DFT results

amorphous InGaZnO<sub>4</sub> cooled from the melt at 3 K/ps, In atom (bonded to 6 O at 2.04 to 2.43 Å), defect-free, quenched sample 5; HSE06 on r2SCAN geometries (remark: such values missed their lab check, which had only other elements; a learned potential made the glass); quadrupole coupling C_Q of ¹¹⁵In: -303 MHz